According to PBEsol on HSE06 geometries, the model's 10 Ge atoms bonded to three Si and one Ge in the Si0.75Ge0.25 in a stack of SiO2 on Si0.75Ge0.25(110) strained to Si (remark: atoms' shifts narrowly missed their lab check; one small model of the interface) has a mean initial-state Ge 2p core-level shift (CLS), referenced to the average BE inside the Si0.75Ge0.25 of 0.00 eV, a minimum initial-state Ge 2p core-level shift relative to the mean line inside the Si0.75Ge0.25 of -0.05 eV and a maximum initial-state Ge 2p binding energy shift relative to the average line inside the Si0.75Ge0.25 of 0.04 eV.